According to r2SCAN+rVV10, the reaction HfCl4 → HfCl3* + Cl* on amorphous Al₂O₃ with 7.2 OH/nm² (1.11 nm² of surface per supercell) (remark: one patch of a glass that a learned potential made; other bonds change too; the product is barely a minimum; the slab has a lower form) has a d_Hf-O (new bond, product state) of 2.28 angstrom and a d_Cl-Al (new bond, product state) of 2.14 angstrom.

At the r2SCAN+rVV10 level, the reaction Hf(OiPr)4 → Hf(OiPr)3* + OiPr* (Hf(OiPr)4 = tetraisopropoxohafnium) on amorphous WO3 with 4.1 OH per nm² (a model of tungsten's native oxide) (1.46 nm² cell) (remark: one patch of a glass that a learned potential made) shows a d_Hf-O (new bond, product state) of 2.00 angstrom and a d_O-W (new bond, product state) of 1.87 angstrom.

At the r2SCAN+rVV10 level, the reaction OH* + PhCOOH → C7H5O2* + H2O (PhCOOH = benzoic acid) on amorphous HfO₂ with 6.7 OH/nm² (1.19 nm² of surface per supercell) (remark: one patch of a glass that a learned potential made; other bonds change too) shows a d_Hf-O (new bond, product state) of 2.26 angstrom.

According to r2SCAN+rVV10, the reaction O-Hf(NEtMe)3* + H2O + H2O → O-Hf(NEtMe)2(OH)* + HNEtMe + H2O (co-reactant's ligand exchange; following O-H* + Hf(NEtMe)4 → O-Hf(NEtMe)3* + HNEtMe; the grafted Hf is bonded to one O and one OH of the surface) on α-cristobalite SiO2(101) with 4.9 single silanols per nm² (1.63 nm² cell) has a r(Hf-O), bond formed, in the product geometry of 1.95 angstrom.

According to r2SCAN+rVV10, the reaction O-Hf(NEtMe)3* + H2O → O-Hf(NEtMe)2(OH)* + HNEtMe (co-reactant's ligand exchange; following O-H* + Hf(NEtMe)4 → O-Hf(NEtMe)3* + HNEtMe; the grafted Hf is bonded to one O and one OH of the surface) on hydroxyl-terminated hexagonal La₂O₃(0001) with a surface OH density of 10.0 nm⁻² (slab model with a 1.20 nm² lateral cell) has a r(Hf-O), bond formed, in the product geometry of 2.08 angstrom.

At the r2SCAN+rVV10 level, the reaction O-H* + HfCp(NMe2)3 → O-Hf(C5H5)(NMe2)2* + HNMe2 (HfCp(NMe2)3 = (cyclopentadienyl)tris(dimethylamido)hafnium) on hydroxylated monoclinic ZrO₂(1̄11) facet bearing 4.5 bridging OH groups per square nanometer (1.33 nm² of surface per supercell) shows a d_Hf-O (new bond, product state) of 1.92 angstrom.

At the r2SCAN+rVV10 level, the reaction O-H* + HfCpCl3 → O-HfCl3* + CpH (HfCpCl3 = trichloro(cyclopentadienyl)hafnium) on β-Si₃N₄(0001) with 6.0 OH/nm² and 6.0 NH/nm² (1.50 nm² of surface per supercell) (remark: the slab has a lower form) shows a d_Hf-O (new bond, product state) of 1.89 angstrom.

According to r2SCAN+rVV10, the reaction HfCp2Cl2 → Hf(C5H5)2Cl* + Cl* (HfCp2Cl2 = dichlorobis(cyclopentadienyl)hafnium) on amorphous Ta₂O₅ with 4.7 OH/nm² (1.27 nm² of surface per supercell) (remark: one patch of a glass that a learned potential made; the slab has a lower form) has a d_Hf-O (new bond, product state) of 2.09 angstrom and a d_Cl-Ta (new bond, product state) of 2.35 angstrom.